First-principles data

| compound | space group | case | functional | remark | smallest-magnitude principal component of A(²⁷Al) [MHz] | principal ²⁷Al hyperfine coupling of second-largest magnitude [MHz] | ²⁷Al principal hyperfine constant A_ii (largest in magnitude) [MHz] |
|---|---|---|---|---|---|---|---|
| wurtzite AlN | P63mc | vacancy of Al next to a vacancy of N, charge -1, spin 1/2, about Cs symmetry, nucleus: Al with 3 N at 1.84 to 1.85 Å, with the most spin, mean of 2 alike | DFT-HSE06 | the isotropic part lacks core polarization | 91.1 | 91.7 | 141 |